According to HSE06 hybrid DFT, Ni$_{3}$PtSi$_{4}$Ge$_{4}$ in No. 139 (remark: doubtful: it includes the strain energy of another functional's geometry) has a formation energy referenced to the P4/mmm phases of NiSiGe and PtSiGe of 7.762 meV/atom.